We ran HSE06 (relaxed in HSE06) on F_i defect in amorphous In-Ga-Zn oxide, cation ratio In:Ga:Zn = 10:1:1 (mean over sites) (remark: a learned potential made the glass; not checked against measurements; a lower hop is often missed; one hop doesn't show how mobile it is; the sites that gave a value needn't be typical) and found that its smallest single-hop migration energy barrier for F at charge -1 is 1.16 eV.
We ran rev-vdW-DF2 on an ordered monolayer of the thiol C11H22S (R-SH → RS* + ½ H2, R = undec-10-enyl) on bare (110)-oriented tantalum surface (5.21 molecules per nm², 2 per cell) (remark: not checked against measurements) and found that its energy of reaction per attached molecule starting from the unfunctionalised substrate and the gas (negative if downhill) is -3.42 eV, its ΔE_rxn per unit area (vs uncoated surface + gas, negative if exothermic) is -17.8 eV/nm² and its Φ_bare is 5.06 eV.
When a Zn-on-C substitution (Zn(C)) in Mo₂C (Pbcn) is calculated with optB86b-vdW on r2SCAN geometries (remark: not checked against measurements), the Zn impurity formation energy, referenced to bulk Zn and diamond is 4.84 eV.
We ran harmonic transition-state theory on r2SCAN+rVV10//rev-vdW-DF2 on the reaction TiCpCl3* → Ti(cyclo[CCHCHCHCH])Cl3* + H* on Al-terminated Al3Ti(110) precovered with 7.1 CH3 per nm² (1.4 nm² cell) (remark: the same calculation in rev-vdW-DF2 missed its lab check on clean surfaces' barriers; the layer has a lower arrangement that the search missed; the search may have missed a lower arrangement of the layer; the layer is metastable; may be too fast, as any rise to the separated fragments isn't counted) and found that its log10 of the reactive sticking coefficient at 300 °C, neglecting site blocking by the layer is -17.9.
We ran transition-state theory with Eckart tunneling on ωB97M-V//ωB97X-D3(BJ) on the gas-phase ligand exchange GeH2Cl2 + AlH3 → GeH3Cl + AlH2Cl (remark: not checked against measurements; overstated, as the saddle lies below the reactants) and found that its log10 P_rxn (per collision, T = 100 °C, high-pressure limit) is -3.1, its log10 P_rxn (per collision, T = 200 °C, high-pressure limit) is -3.3, its log10 P_rxn (per collision, T = 300 °C, high-pressure limit) is -3.4 and its log10 P_rxn (per collision, T = 400 °C, high-pressure limit) is -3.5.
When W interstitial in a-Si₃N₄ (charge 0, mean over cells) is calculated with DD-PBE0 on r2SCAN geometries (remark: not checked against measurements; a learned potential made the glass; the guest binds to a flaw of the glass in some cells; a saddle is unconfirmed; a lower path may be missing; the glass settles at the lowest site, which raises the barrier), the ΔE‡ for 10 Å migration from the lowest-energy site is 5.28 eV.
When Ir(CH₂CHCH₂)(CO)₃(a) → Ir(CH₂CHCH₂)(CO)₂(a) + CO(a) on Ir(111) precovered with 3.1 × 10¹⁴ CH₂CHCH₂/cm² (1.61 nm² cell) is calculated with rev-vdW-DF2, the Ir-O bond length in the transition state (breaking bond) is 2.72 Å, the magnitude of the TS imaginary frequency with the slab atoms held fixed is 57 cm⁻¹, the net QTAIM charge on the adsorbate in the transition state is -0.72 e and the ZPE difference between transition state and initial state is -0.05 eV.
When Ru at a substitutional site (Ru(C)) in cubic diamond (C) (charge +1, spin 1/2, about D2d symmetry, nucleus: C with 4 C at 1.53 to 1.54 Å, 5.05 Å from the atom with the most spin, mean of 4 alike) is calculated with r2SCAN on HSE06 geometries (remark: not a gapped ground state in this method), the spin-up minus spin-down electron count in the atom's Voronoi cell is 0.004 electrons.
We ran HSE06 ΔSCF on r2SCAN+rVV10 geometries on an N atom (in C8H24N4O3Ta; bonded to 2 C and Ta; accepting an H bond from O; N-C 1.43 to 1.47 Å, N-Ta 2.17 Å; one of 3 alike) of the adsorbed product of the step O-Ta(NMe2)4* + O3 → O-Ta(NMe2)3(NMeCH2-OOOH)* (earlier: Ta(NMe2)5 binds at O-H and loses NMe2 as HNMe2) on α-cristobalite SiO₂(101) with 4.9 Q³ silanols/nm² (coverage 0.61 per nm²) (remark: its lab check passed, but had no case like this; the product may have lower forms) and found that its N 1s BE (vs. E_vac of the adsorbate-free surface, one-point calibration to experiment) is 403.49 eV.
We ran r2SCAN+rVV10 on the (0001) facet of MoSe₂ (P6₃/mmc) (2H polytype, 26.2 Å slab, relaxed in the 1×1 cell, cut between atomic planes 3.24 Å apart, with Se outermost on both sides) (remark: may be a surface state) and found that its ionization potential (IP) of the highest occupied state is 5.24 eV.
We ran DFT-r2SCAN on the V_Ta–P complex in TaN (P6̄m2) (P next to 2 N, including the vacancy's formation, P taken from P2 gas, removed Ta referred to the pure element) (remark: not checked against measurements) and found that its solution energy E_sol excluding zero-point energy is 4.39 eV and its ZPE-corrected solution energy is 4.41 eV.
When the Zn-Cl complex formed by replacing two Cu atoms with one Zn and one Cl in Cu (Fm3̄m) (108-site supercell, 5.13 Å apart, on lattice sites 5.05 Å apart, sharing 1 host neighbour) is calculated with DFT-r2SCAN (remark: this method missed its lab check on indium's pairs in Cu and Ag), the pair binding energy (positive when binding is favorable) is 0.007 eV.